HSE06 on r2SCAN geometries gives an O atom (bonded to 2 In, 1 Ga and 1 Zn; 3.32 Å from the defect) at interstitial H (charge -1; as a hydroxyl; nearest metals Ga at 2.5 Å, In at 2.6 Å, In at 2.9 Å, Ga at 2.9 Å and In at 3.0 Å) in InGaZnO4 (amorphous, low density, 5.24 g/cm³) (remark: such values missed their lab check; a learned potential made the glass; metals trap two of the electrons, and in HSE06 such forms are almost never as stable as charge +1; includes a lasting rearrangement of the glass) a quadrupole coupling C_Q of ¹⁷O of 2.33 MHz.